{"compound": "ScK2SbTe3S", "space_group": "No. 6", "system": "-1.2% uniaxial strain along [001]", "method": "MACE-MPA-0 (machine-learned potential)", "energy relative to the unstrained cell [meV/atom]": 0.600, "uniaxial stress, positive in tension [GPa]": -0.492}
{"compound": "Ti2VSiC4", "space_group": "No. 156", "system": "-1.5% uniaxial strain along [11-20]", "method": "r²SCAN", "density of states within about 0.2 eV of the Fermi level [states/eV per atom]": 0.319, "energy relative to the unstrained cell [meV/atom]": 2.088, "uniaxial stress, positive in tension [GPa]": -3.812}